Simulation summary

Crystal  System  Method  Remark  Initial-state contribution to the Zn 1s binding energy shift from the average over Zn atoms in the defect-free film [eV]  Initial-state Zn 1s core-level binding energy shift relative to the same atom in the defect-free structure [eV]
InGaZnO$_4$ (amorphous, quench rate = 3 K/ps)  Zn atom (bonded to 5 O and 1 H; to 5 O without the defect; 1.82 Å from the defect) at interstitial H (charge -1; as H on metal; nearest metals Zn at 1.6 Å, Zn at 1.8 Å, Ga at 3.0 Å, Zn at 3.4 Å and Zn at 3.4 Å)  DFT (r2SCAN)  not checked against measurements; a learned potential made the glass; usually not the lowest form at this charge; includes a lasting rearrangement of the glass; without the cell's charged background, about 0.2 eV higher per unit of positive charge; with the core hole its sign may differ  0.02  0.11